PBEsol predicts that ZrHfN in Cmmm, #65 (at 8 GPa) has a cell parameter a of 7.387 angstrom, a b-axis lattice constant of 7.504 angstrom, a c-axis lattice parameter of 3.212 angstrom, a volumetric mass density of 10.59 g/cc, a mean nearest-neighbor separation of 2.197 angstrom and a shortest center-to-vertex distance in the Zr coordination polyhedron of 2.216 angstrom.

PBE+U predicts that Sn3Au8GdSr2 in Pnnm, #58 has a ΔE_f of -0.5 eV/atom.

PBE predicts that Ga4InAlN6 in Cm, #8 (+2.25% shear, axes [100] and [010]) has a calculated lowest direct band-gap energy E_dir of 1.466 eV.

PBE predicts that Cr3HfN4 in Cmmm, #65 has a DOS near E_F (about ±0.2 eV) of 0.371 states/eV per atom, a DOS spin polarization near E_F of 30.49 % and a largest atomic spin magnetic moment of 2.600 Bohr magnetons.